According to optB88-vdW, Cu at the Mg position in intermetallic Mg2AuIn (P4/mmm) (sublattice concentration 1/16) (remark: doubtful: it includes the strain energy of another functional's geometry) has a substitutional energy of 0.9 eV.
At the r2SCAN+D3(BJ) level, Sr at the Cs position in cesium potassium palladium hydride CsKPdH4 (I-4m2) (sublattice concentration 1/4) shows a substitutional energy of -0.8 eV.
At the DD-RSH-CAM level, S at the F position (4-fold site) in rubidium potassium manganese fluoride Rb2KMnF6 (I4/m) (sublattice concentration 1/18) shows a calculated widest band gap in the vicinity of the Fermi level of 4.685 eV, a calculated gap between the highest occupied and lowest unoccupied levels of 4.685 eV, a net spin magnetization integrated over the cell of 11 Bohr magnetons and a maximum local spin moment of 3.848 Bohr magnetons.
According to HSE06, the tantalum titanium oxide TaTi5O12 (C2/m) (remark: doubtful: the average over energy may be far from the value at the Fermi level itself, and can even change the other way) has a near-Fermi-level density of states (DOS, window half-width ≈ 0.4 eV) of 0.372 states/eV per atom.